Calculated properties

HfO2 [Pca21], Sr on Hf's site next to Y on Hf's site, charge 0, spin 1/2, about C1 symmetry, nucleus: Hf with 7 O at 2.02 to 2.25 Å, 4.39 Å from the atom with the most spin by hybrid DFT (HSE06) (remark: a lower, rearranged state exists; the electron may be partly the host's own; the isotropic part lacks core polarization) → principal component of A(¹⁷⁷Hf) with the smallest absolute value 2.55 MHz, ¹⁷⁷Hf HFC principal value Aii (second largest in magnitude) 2.70 MHz, ¹⁷⁷Hf A-tensor eigenvalue of largest magnitude 10.0 MHz
α-cristobalite SiO2(101) surface with 4.9 single silanol groups/nm², reaction Zr-O-H* + Ti(OMe)4 → Zr-O-Ti(OMe)3* + MeOH (next cycle's ligand exchange; following O-H* + ZrCl4 → O-ZrCl3* + HCl and then O-ZrCl3* + H2O → O-ZrCl2(OH)* + HCl and then O-ZrCl2(OH)* + H2O → O-ZrCl(OH)2* + HCl and then O-ZrCl(OH)2* + H2O → O-Zr(OH)3* + HCl; the grafted Zr is bonded to one O and one OH of the surface), 1.63 nm² surface cell by HSE06-D3(BJ)//r²SCAN+rVV10 (remark: not checked against measurements) → binding energy of the reactant to the surface (negative if bound) -1.97 eV, overall reaction energy ΔE (isolated reactants → isolated products) -0.84 eV, net energy change from isolated reactants to isolated products at the most favorable site examined -0.90 eV, pre-desorption reaction energy E_rxn (vs. separated reactants) -1.97 eV, energy cost of releasing the product molecule from the surface into the gas phase 1.14 eV
gas-phase dissociative electron attachment e⁻ + MoO2Cl(NMe2) → MoOCl(NMe2) + O⁻ by CCSD(T)//ωB97X-D3(BJ) (remark: not checked against measurements; some of this molecule's thresholds have a large triples correction; a ground state's spin is unsure) → thermochemical threshold Eth(0 K) 5.30 eV
4H-silicon carbide, C-Ga pair (C_Si–Ga_Si), 4H polytype, charge -1, Cs symmetry, local vibrational mode: the 3rd highest of 4, in a phonon gap by DFT (r2SCAN) (remark: its lab check passed, but had no case like this) → ¹²C→¹³C isotope shift of the harmonic frequency for the defect's C atom -2.7 cm⁻¹
rhombohedral LaAlO3 [R-3c], Sc on Al's site, charge 0, atom: Al with 6 O at 1.84 to 1.92 Å, 3.8 Å from the defect by HSE06 ΔSCF on r²SCAN geometries (remark: such values missed their lab check, which had only other elements) → Al 2p BE shift vs. pristine crystal -0.15 eV
Ti(OiPr)4 adsorbed on hydroxylated rutile SnO2(110), with 4.7 terminal OH and 4.7 bridging OH per nm², undissociated, 0.58 molecules/nm² by RPBE-D3//r²SCAN+rVV10 (remark: not checked against measurements; depends on the slab's thickness; at best metastable, as a reacted form is lower in r2SCAN+rVV10) → E_slab+ads − E_slab − E_ads,free -1.21 eV
amorphous multicomponent oxide with In, Ga and Zn cations in a mole ratio of 1:4:1, O atom (neighbours Ga at 1.80 Å (which has 3 O), Ga at 1.95 Å (5 O), Zn at 1.95 Å (4 O); 2.7 Å from the defect) at an O vacancy (charge +2; the missing O was bonded to 1 In, 1 Ga and 1 Zn; nearest metals Ga at 2.4 Å, Zn at 2.6 Å, In at 2.6 Å, Ga at 2.8 Å and Ga at 2.9 Å) by DFT (r2SCAN) (remark: not checked against measurements; a learned potential made the glass; without the cell's charged background, about 0.2 eV higher per unit of positive charge; with the core hole its sign may differ) → initial-state contribution to the O 1s binding energy shift from the average over O atoms in the defect-free film 0.80 eV, initial-state chemical shift of the O 1s XPS binding energy from the same atom's defect-free value 0.85 eV
GeS2 in the amorphous state, one CO2 molecule, at one cell's bottleneck, in a ring of 10 Ge and 10 S atoms, centred 2.76 Å from the nearest atom of the undisturbed glass, closest contact O to S 2.96 Å by rev-vdW-DF2 on r²SCAN+rVV10 geometries (remark: not checked against measurements; a learned potential made the glass) → percolation barrier for permeation through the glass, measured from the free gas -0.03 eV, migration barrier from the lowest-energy site to the highest saddle point on the most favorable path through the glass 0.34 eV
substitutional P on the Si site with added H near the HfO2/Si(001) interface, 0.4 Å beneath the top (001) surface of Si in contact with HfO2, interface 1 by DFT (r2SCAN) (remark: one site in one model; includes a wider rearrangement of the stack; not checked against measurements) → ΔE_pass (molecular H2 reference, EF at Si midgap, negative if exothermic) 0.11 eV
N diffusion along the Σ5 (001) twist GB in fcc Rh by DFT (r2SCAN) (remark: this method missed its lab check) → Em of interstitial N along [310] 1.18 eV, Em of interstitial N along [-130] 1.03 eV
Ir(Me-amd)(CO)2 adsorbed on Ir(111) precovered with 5.6 NH per nm², 1.61 nm² cell, Me-amd: N,N'-dimethylacetamidinate by r²SCAN+rVV10//rev-vdW-DF2 (remark: the same calculation in rev-vdW-DF2 missed its lab check on clean surfaces; the layer has a lower arrangement that the search missed; the search may have missed a lower arrangement of the layer) → chemisorption or physisorption energy (negative if bound) -3.13 eV
amorphous In-Ga oxide (In:Ga = 3:1), Ga atom (bonded to 4 O; 3.34 Å from the defect) at an O vacancy (charge +2; the missing O was bonded to 3 In and 1 Ga; nearest metals In at 2.1 Å, Ga at 2.4 Å, In at 2.5 Å, In at 2.7 Å and Ga at 3.3 Å) by LAK on r²SCAN geometries (remark: such values missed their lab check; a learned potential made the glass) → ⁷¹Ga quadrupolar coupling constant C_Q 10.4 MHz
the gas-phase ligand exchange RuCl4 + AlI3 → RuCl3I + AlClI2 by PBE0-D3(BJ)//ωB97X-D3(BJ) (remark: not checked against measurements; a ground state's spin is unsure) → H(TS) − ΣH(isolated starting reactants) at 298 K for step 2 of 2 on the singlet path -92.4 kJ/mol
ZnTe (zinc telluride) [F-43m], Zn vacancy, lowest-energy configuration for each charge state by HSEsol (remark: not checked against measurements) → lowest eigenvalue of the elastic dipole tensor in charge state -1, with the Fermi level at the VBM (positive for lattice expansion) -10.2 eV, intermediate principal value of the elastic dipole tensor (positive = expansive) for charge state -1, Fermi level at the VBM -4.5 eV, largest elastic dipole eigenvalue at charge -1, Fermi energy at the valence-band maximum (positive if the lattice expands) -4.5 eV
In_Hf near the a-HfO2/a-In3GaZn2O8 interface, d = 5.6 Å from interface 2 into a-HfO2, local coordination 6 × O by TASK (remark: one site in one model; involves a charge at which the stack's own anions bond to each other; the same calculation in HSE06 missed its lab check) → E(+1/-1) − EV, with EV of amorphous In3GaZn2O8 0.29 eV
Mg/Ta co-doped orthorhombic Pbcn HfO2 with 6.25% Mg and 12.5% Ta on the cation sites, 0 GPa, Hf26Ta4Mg2O64 quasirandom supercell, single configuration by DFT-PBEsol (remark: not checked against measurements) → total energy difference with respect to the polar Pca2_1 polymorph 40.9 meV per formula unit